AlAgCu2 in P4mm; DFT (r2SCAN); computed VBM–CBM gap 0.00 eV